Compound	Symmetry	Functional	Density [g cm⁻³]	Energy above the convex hull of competing phases [meV per atom]
Cs2AgMnF6	I4/mmm	r²SCAN+U	5.16	10